First-principles data

Compound & Case & Method & Remark & Migration barrier (one hop, over the second shortest distance, 2.57 Å) [eV] \\
\hline
HfO2 & V_{O} migration, monoclinic, 2+ charge state & CCSD(T) embedded in RPA+ & not checked against measurements & 1.03 \\